Simulation summary

| Crystal | Symmetry | Functional | Result |
|---|---|---|---|
| Ca5Pd6Ag | Immm, no. 71 | DFT-r2SCAN | colour parameter L* 81; a* -2; CIELAB b* 19; CIELAB chroma C* 19 |
| Y2AgAl | P4/mmm, no. 123 | DFT-r2SCAN | 4d-projected electron count per Y site in the occupied bands 2.1; occupied Y 4d band center relative to the Fermi level -1.95 eV; 4d-projected electron count per Ag site in the occupied bands 9.7; occupied Ag 4d band center relative to the Fermi level -5.14 eV; 3p-projected electron count per Al site in the occupied bands 2.5; occupied Al 3p band center relative to the Fermi level -1.87 eV |
| Ba3CaOs2O9 | P-3m1, no. 164 | DFT-r2SCAN | Os–O nearest-neighbor distance 1.91 angstrom; Ca–O nearest-neighbor distance 2.25 angstrom; Ba–O nearest-neighbor distance 2.88 angstrom |
| KLiNpBr6 | P-31c, no. 163 | r²SCAN+U | EFG asymmetry (Br) 0.62; magnitude of the Br quadrupole coupling constant 80.8 MHz; highest Br NQR frequency 42.9 MHz |